Calculated properties

rev-vdW-DF2//r²SCAN+rVV10 gives the reaction O(surface) + Br2(g) → 2 Br(surface) + 1/2 O2(g) on initially bare hexagonal La2O3(0001), after replacing 3.3 O per nm² by 2 Br each (1.20 nm² cell) (remark: not checked against measurements; a rebuilt layer, which a real surface needn't reach) a mean energy change of the reaction on going from zero to this coverage of -1.20 eV.